formula; space group; case; method; remark; result
CuGaSnSe₄; I-4; -; r2SCAN+rVV10; -; "rms displacement at 298 K (Se, c) 0.109 Å; rms displacement at 298 K (Se, perpendicular to c) 0.104 Å"
SrLa2F8; Cm; electrons; HSE06 + SOC; -; "Seebeck coefficient at 600 K (doping 1e+18 per cm³) -561 μV/K; Seebeck coefficient at 600 K (doping 1e+19 per cm³) -364 μV/K; Seebeck coefficient at 600 K (doping 1e+20 per cm³) -179 μV/K; Seebeck coefficient at 600 K (doping 1e+21 per cm³) -53 μV/K"
TaN(10-10) (P-62m)/Bi₂GeO₅(110) interface; -; -; r2SCAN+rVV10; -; "shortest distance across 1.92 Å; interface dipole 1.81 eV"
V₂CoNi₅; Pbam; -; r2SCAN + SOC; -; "magnetic anisotropy constant 0.034 MJ/m³; magnetic anisotropy energy 0.0062 meV per magnetic atom"
K2NpSnBr8; P2/m; -; HSE; -; calculated band gap 1.47 eV
barium iodate; C2/c; free holes; HSE06 + SOC; -; "Seebeck coefficient at 900 K (doping 1e+18 per cm³) 776 μV/K; Seebeck coefficient at 900 K (doping 1e+19 per cm³) 578 μV/K; Seebeck coefficient at 900 K (doping 1e+20 per cm³) 380 μV/K; Seebeck coefficient at 900 K (doping 1e+21 per cm³) 184 μV/K"
WPd2Au; R-3m; 197Au Mössbauer spectrum; r²SCAN; -; "quadrupole splitting (Au) 1.41 mm/s; field gradient Vzz (Au) 13.3 ×10²¹ V/m²; field gradient's asymmetry (Au) 0.00"
ZrFeIr; Imma; -; r2SCAN + SOC; -; "orbital moments (spins along [0 1 0.80], Zr) -0.015 μB; orbital moments (spins along [0 1 0.80], Fe) 0.088 μB; orbital moments (spins along [0 1 0.80], Ir) 0.050 μB; orbital moments (spins along a, Zr) 0.005 μB; orbital moments (spins along a, Ir) 0.029 μB"
K3NpSb3Se8; R-3m; 121Sb Mössbauer spectrum; r2SCAN+rVV10; -; "isomer shift against InSb (Sb) -8.30 mm/s; quadrupole coupling (Sb) 1.14 mm/s; field gradient Vzz (Sb) 2.60 ×10²¹ V/m²; field gradient's asymmetry (Sb) 0.99"
In2TeSe; P-6m2; -; r2SCAN+rVV10 and r2SCAN; -; hole polaron mass 0.20 m_e
La₃In₅O₁₂; Ia-3d; at 300 K; r²SCAN; -; "cubic forces at classical thermal displacements percent of harmonic 17; four phonon percent of heat carrying phonons scattering 3; tunnelling percent of conductivity 17"
BaAg₂VSeS₃; P1; -; r²SCAN; -; "rms displacement at 298 K (V, a) 0.113 Å; rms displacement at 298 K (V, b) 0.111 Å; rms displacement at 298 K (V, c) 0.113 Å; rms displacement at 298 K (Se, a) 0.128 Å; rms displacement at 298 K (Se, b) 0.138 Å; rms displacement at 298 K (Se, c) 0.126 Å"
Ba₂IrAu; P2₁/m; -; r²SCAN; -; "quadrupole coupling size (Au) 207 MHz; highest NQR line (Au) 106 MHz"
CoAgZn₆; Pmm2; -; r2SCAN + SOC; -; "magnetic anisotropy constant 0.0060 MJ/m³; magnetic anisotropy energy 0.0041 meV per magnetic atom"
CdAl₂SeS₃; P1; -; r²SCAN; -; "rms displacement at 298 K (Cd, a) 0.117 Å; rms displacement at 298 K (Cd, b) 0.114 Å; rms displacement at 298 K (Cd, c) 0.126 Å; rms displacement at 298 K (Al, a) 0.101 Å; rms displacement at 298 K (Al, b) 0.101 Å; rms displacement at 298 K (Al, c) 0.097 Å"
rhombohedral BaCeO3; R-3c; electrons; HSE06 + SOC; The electrons are so heavy that they may hop rather than move in bands, which the calculation assumes; "Seebeck coefficient at 300 K (doping 1e+18 per cm³) -771 μV/K; Seebeck coefficient at 300 K (doping 1e+19 per cm³) -573 μV/K; Seebeck coefficient at 300 K (doping 1e+20 per cm³) -376 μV/K; Seebeck coefficient at 300 K (doping 1e+21 per cm³) -188 μV/K"